First-principles data

* tetragonal CoCu8 [I4/mmm]: PET-OMat-S (machine-learned potential) (remark: without LO-TO splitting) highest-frequency Γ mode without LO–TO splitting 237 cm^-1